At the harmonic transition-state theory on RPBE//rev-vdW-DF2 level, the loss of one F atom from adsorbed MoO2F2 to the Mo(321) surface, leaving MoO2F* and F* (remark: it probably has a faster way to split) shows a decadic logarithm of the forward rate coefficient in s⁻¹ at 200 °C of 10.9, a decadic logarithm of the forward rate coefficient in s⁻¹ at 300 °C of 11.3, a decadic logarithm of the forward rate coefficient in s⁻¹ at 400 °C of 11.6, a log10 of the reverse rate coefficient in s⁻¹ per surface site at 300 °C, for unit coverages of the reacting species of 2.8 and a log10 of the reactive uptake coefficient per gas-surface collision at T = 300 °C of 0.0. According to harmonic transition-state theory on optB88-vdW//rev-vdW-DF2, the reaction NH3* → NH2* + H* on Ru(0001) precovered with 2.0 tmm per nm² (1.02 nm² cell, tmm: trimethylenemethane) (remark: the same calculation in rev-vdW-DF2 missed its lab check on clean surfaces' barriers) has a decadic logarithm of the forward rate coefficient in s⁻¹ at 200 °C of 2.0, a decadic logarithm of the forward rate coefficient in s⁻¹ at 300 °C of 3.8, a decadic logarithm of the forward rate coefficient in s⁻¹ at 400 °C of 5.1 and a log10 of the reverse rate coefficient in s⁻¹ per surface site at 300 °C, for unit coverages of the reacting species of 0.6. At the harmonic transition-state theory on rev-vdW-DF2 level, the Langmuir–Hinshelwood step cyclo[CH2CH2CHCHCH2CHCHCH](a) + O(a) → cyclo[CH2CHCHCHCH2CHCHCH](a) + OH(a) over Rh(111) (remark: this method missed its lab check on barriers; a lower path, on which other bonds change too, may exist) shows a log10 of the forward reaction rate per site in s⁻¹ at unit coverages and 200 °C of 1.6, a log10 of the forward reaction rate per site in s⁻¹ at unit coverages and 300 °C of 3.6, a log10 of the forward reaction rate per site in s⁻¹ at unit coverages and 400 °C of 5.0 and a log10 of the reverse rate coefficient in s⁻¹ per surface site at 300 °C, for unit coverages of the reacting species of 1.9.